Computed values

LaNi₂SnSi (100) (I4mm), thickness t = 8.5 Å / PBE / electron work function: 3.8 eV
Ta₂NbGe₆ (001) (C222), thickness t = 20.4 Å / r2SCAN / electron work function: 4.4 eV
nickel monosilicide (NiSi) (Pmmn), (100) surface, thickness t = 17.7 Å / optB88-vdW / electron work function: 4.9 eV; vs experiment: NiSi (Pnma): work function = 4.82 eV
K2RhF6 (P-3m1), (10-10) surface, 9.9 Å film / PBEsol / electron work function: 5.3 eV
NbSnPtS₆ (Cm), nanosheet, number of layers: 2 / PBE+D3(BJ) (remark: doubtful) / electron work function: 5.0 eV
manganese selenide (MnSe), (001)-cut slab, roughly 8 Å in thickness, outermost Mn sites occupied by Zn / PBE / electron work function: 4.5 eV
TaW₃Mo (010) (Fmm2), thickness t = 6.7 Å / r2SCAN / electron work function: 4.9 eV
AgCd, (112̄0)-cut slab, roughly 8 Å in thickness, outermost Ag sites occupied by Au / PBEsol / electron work function: 4.4 eV
Ti₄CN (100) (Cmmm), thickness t = 3.5 Å / r2SCAN / electron work function: 3.8 eV
MgNi₂Ga (110) (Fm3̄m), thickness t = 8.3 Å / r²SCAN+rVV10 / electron work function: 4.4 eV
BaCuCoAs₂ (100) (I4̄m2), thickness t = 4.1 Å / PBE / electron work function: 4.3 eV
CdO (Fm-3m), (110) surface, 6.7 Å film / PBEsol / electron work function: 5.1 eV
HfZrTi₂N₂ (100) (Cmmm), thickness t = 7.0 Å / r2SCAN / electron work function: 3.6 eV
aluminum (Al), (110)-cut slab, ~10 Å thick / PBE / electron work function: 4.0 eV
CuAlPBr (R3m), nanosheet, 1L nanosheet / LDA (remark: doubtful) / electron work function: 4.5 eV
rock-salt hafnium nitride (001) (Fm3̄m), thickness t = 6.7 Å / PBEsol / electron work function: 2.3 eV; vs experiment: HfN (Fm-3m): work function = 3.7 eV
nickel(II) telluride (NiTe), (101̄0)-cut slab, ~10 Å thick / PBEsol / electron work function: 4.7 eV
Hf₄CN (010) (Cmmm), thickness t = 11.4 Å / PBE / electron work function: 3.5 eV
Fe2SbAsS2 (P-1), (010) surface, 10.8 Å film / PBEsol (remark: doubtful) / electron work function: 4.6 eV
HfTiN (Cmmm), (010) surface, 3.7 Å film / PBE / electron work function: 3.7 eV
HfZrS3Se, P substituting for S (site 1 of 3) in a sheet, 16.7% P / LDA / electron work function: 6.3 eV
FeSi-type RuSi (P213), (001) surface, 21.3 Å film / PW91 / electron work function: 4.7 eV
NiSnSb2 (R3m), (11-20) surface, 8.4 Å film / PBEsol / electron work function: 4.2 eV
Hf₄CN₃ (010) (C2/m), thickness t = 8.0 Å / r2SCAN / electron work function: 3.4 eV
Fe₃Ni₂, (110)-cut slab, approximately 8 Å thick, {321} in cubic notation, with ruthenium replacing the outermost iron / PBE / electron work function: 4.7 eV
NbSe2, As substituting for Se in a sheet, 12.5% As / r2SCAN (remark: doubtful) / electron work function: 5.6 eV
Ta₂WN₃ (101̄0) (P6̄2m), thickness t = 17.9 Å / PBE / electron work function: 4.7 eV
Au₄Ag (001) (Immm), thickness t = 14.7 Å / PBE / electron work function: 4.9 eV
Hf3Ge2 (P4/mbm), (100) surface, 7.1 Å film / rev-vdW-DF2 / electron work function: 4.1 eV
B2 LiPd (110), thickness t = 6.2 Å / PBEsol / electron work function: 4.0 eV
Fe₃Co₂Ni (110) (P4/mmm), thickness t = 4.1 Å / PBE / electron work function: 4.7 eV
TaWSe₄ (C2/m), nanosheet, number of layers: 2 / PBE+D3(BJ) / electron work function: 5.3 eV